Calculated properties

formula	symmetry	system	functional	remark	result	expt.
rock-salt gallium monotelluride	Fm-3m	Bi substituting for Ga (BiGa), 1 of 27 replaced	LDA	doubtful	substitution energy E_sub 0.52 eV	-
ordered Ge0.75Si0.25C	Pm	neutral C-on-Ge antisite (CGe) (1-fold site), 32-atom simulation cell, with respect to the elemental phases	PET-OMat-S (machine-learned potential)	-	E_form 0.75 eV	-
CoPt2Ni3	Cm	-	PBEsol	-	net magnetic moment μ 0.75 μB per atom	-
MnAg3S4	I-42m	(100) surface, 11.2 Å film	HSE12s	-	net magnetic moment μ 0.25 μB per atom	-
YCuO3	Pbcm	(010) surface, 18.2 Å film	HSE06	-	conduction band minimum below the vacuum level 4.43 eV	-
Na3CrO4 (sodium chromium oxide)	-	(100)-oriented film, approximately 10 Å thick, indexed in the ordered unit cell, with S on the outermost O sites	r2SCAN	-	largest on-site spin moment 1.117 μ_B	-
NbTi2C3 (niobium titanium carbide)	P-3m1	(10-10) slab, 13.3 Å thick film	HSE06	-	electron work function 4.06 eV	-
Hf5In intermetallic	P4/mmm	-	HSE06	-	DOS within ~0.4 eV of E_F 0.751 states/eV per atom	-
Zn2SiO4	I-42d	Ca substituting for Zn, 1 in 8	HSE12s	-	calculated largest energy gap near the Fermi level 5.197 eV; calculated ε(lowest unoccupied) − ε(highest occupied) 5.197 eV	undoped Zn2SiO4 (willemite, R-3): band gap = 5.4 eV
HfSeTe	P-3m1	sheet, 5 layers	r2SCAN+D3(BJ)	-	conduction band minimum below the vacuum level 4.81 eV	-
Ba3InS4Cl	I4/mcm	neutral Cl-on-S antisite (ClS), 36-site supercell	HSE06	-	calculated largest energy gap near the Fermi level 2.272 eV; calculated ε(lowest unoccupied) − ε(highest occupied) 1.092 eV; M_tot per cell 1 μ_B; largest on-site spin moment 0.202 μ_B	-
Ag4Zn5	-	(100) film, about 8 Å thick ({110} on the underlying cubic axes), with Au for the outermost Ag	r2SCAN	-	DOS within ~0.2 eV of E_F 0.342 states/eV per atom	-